DFT results

With DFT (r2SCAN), we obtain for BaSrMoWO8 (I-4m2) (remark: doubtful) a directionally averaged hole effective mass (harmonic mean) of 2.580 m₀. With DFT-PBEsol, we obtain for orthorhombic Ti6Nb2VZn3 (Cmmm) a wavenumber of the lowest-lying optical phonon at the Brillouin zone centre (negative if imaginary) of 51.61 cm⁻¹. Calculations on Al4PAs3 (Amm2) with WC yield a directionally averaged hole effective mass (harmonic mean) of 0.254 m₀. Calculations on rhombohedral CaLaNO (R3m) with DFT (r2SCAN) (remark: doubtful) yield a phonon thermal conductivity perpendicular to the c-axis at room temperature of 5.630 W/m-K. Calculations on orthorhombic PbAsO2I (Cmcm) with evGW0@r²SCAN yield a theoretical electronic band gap of 2.98 eV. Calculations on rhombohedral CuSnS3 (R-3) ([0001] axis strained uniaxially by -2.25%) with optB88-vdW yield an electronic density of states near the Fermi level (within about 0.2 eV) of 0.758 states/eV per atom. Calculations on Si (Ia-3) (at 2 GPa) with DFT-PBEsol (remark: without LO-TO splitting) yield a highest optical phonon frequency at Γ of 482 cm⁻¹. Experimentally, Si (diamond, Fd-3m) at ambient pressure has a highest zone-centre phonon of 520.2 cm⁻¹ (single crystal, 298 K, Raman scattering). Calculations on hexagonal ZrRhPt (P63/mmc) with DFT-PBEsol yield an enthalpy of formation of -0.89 eV per atom.